We ran MS1 on the (101) surface of Co2CuAl3 in P4/mmm (8.1 Å film) and found that its degree of spin polarisation around EF is 15.55 % and its largest on-site spin moment is 1.460 μB.